{"formula": "tetragonal Zr3CN2", "sg": "I4/mmm", "xc": "DFT (PBEsol)", "lattice constant a [Å]": 3.244, "lattice constant c [Å]": 13.83}
{"formula": "orthorhombic ordered Mg0.5Zn0.5O", "sg": "Pmn21", "case": "nitrogen atom occupying an oxygen lattice site (next to 1 Mg and 3 Zn), +1% equibiaxial strain parallel to (001), a {100} plane of the underlying tetragonal lattice, N doping level 12.5%", "xc": "DFT (PBEsol)", "lattice constant a [Å]": 3.301, "lattice constant b [Å]": 5.527, "lattice constant c [Å]": 5.474, "mean distance from the doped site to its 4 nearest neighbours [Å]": 1.983, "change in volume per atom [%]": 0.384}
{"formula": "ScCl3", "case": "tellurium atom occupying a chlorine lattice site in a sheet, 1 of 24 replaced", "xc": "DFT (PBE)", "net spin moment of the cell [μB]": 1, "largest spin moment on one atom [μB]": 0.489}
{"formula": "monoclinic Zr3MoC4(010) surface", "sg": "C2/m", "case": "slab thickness = 8.1 Å", "xc": "DFT (PBEsol)", "density of states within about 0.2 eV of the Fermi level [states/eV per atom]": 0.338}